{"compound": "tetragonal P42/nmc ZrO2 with Mg and W substituting 6.25% and 6.25% of the cations, respectively", "system": "stress-free, one quasi-random Zr28Mg2W2O64 cell", "method": "r2SCAN+rVV10", "remark": "the tetragonal cell is distorted, and is tetragonal only on average", "effective number of nearest neighbors of Mg": 5.4, "mean interatomic distance from Mg to its bonded neighbors [angstrom]": 2.114, "effective number of nearest neighbors of Zr": 6.4, "mean interatomic distance from Zr to its bonded neighbors [angstrom]": 2.138, "effective number of nearest neighbors of W": 5.2, "mean interatomic distance from W to its bonded neighbors [angstrom]": 1.883}